Simulation summary

interstitial O near the interface of amorphous Al2O3 on bixbyite In2O3(001), 2.7 Å into the amorphous Al2O3 from interface 2, bonded to 1 Al + 1 In + 1 O at charge +2, bonded to 3 Al at charge -2 by hybrid DFT (HSE06) (remark: one site in one model; one charge is only metastable; the defect moves or rebonds away from this site; its depth differs with its charge; this method missed its lab check; includes rebonding) -> vertical level above valence band of bixbyite In2O3 (charge -1 to 0) 0.40 eV, relaxation energy after the vertical transition from charge -1 to 0 2.46 eV, mass-weighted structural difference between the equilibrium geometries in charge states 0 and -1 3.7 amu^½ Å